Simulation summary

| formula | case | theory | remark | areal density of Hf(film)–Ru(electrode) contacts [per nm²] | shortest distance from a film hafnium atom to an electrode ruthenium atom [Å] | average Hf(film)–Ru(electrode) contact distance [Å] | areal density of Zr(film)–Ru(electrode) contacts [per nm²] | shortest distance from a film zirconium atom to an electrode ruthenium atom [Å] | average Zr(film)–Ru(electrode) contact distance [Å] |
|---|---|---|---|---|---|---|---|---|---|
| shorted capacitor of tetragonal (P42/nmc) Hf0.5Zr0.5O2 (100) between RuAl(110) electrodes | 8 cation planes thick, ordered alloy, clamped to the polar phase's lattice, pseudocubic indices, fourfold axis in the plane along the polar phase's long axis, CsCl-type RuAl strained to fit the film, abrupt single-domain model, at the wider of its two interfaces | r2SCAN+rVV10 | not checked against measurements | 6.3 | 2.72 | 3.16 | 7.6 | 2.73 | 3.15 |